A neutral vacancy on the Pb sublattice (V_Pb) in barium metaplumbate (Imma) (30 atoms per supercell) was studied in PBEsol, where its calculated gap between filled and empty levels equals 0.000 eV. Se substituting for Te (site 3 of 3) in Mg4STe3 (P3m1) (1 in 12) was studied in HSE06@PBE, where its calculated gap between filled and empty levels equals 2.558 eV. Within PBEsol, a neutral Te antisite on the Hg site (Te_Hg) in ordered Cd0.5Hg0.5Se0.5Te0.5 (Pmm2) (32 atoms per supercell) is found to have a calculated gap between filled and empty levels of 0.000 eV. C replacing N (C_N) (site 4 of 8) in ordered In0.375Ga0.5Al0.125N (Pm) (C doping level: 12.5%) was studied in PBE, where its calculated gap between filled and empty levels equals 0.000 eV.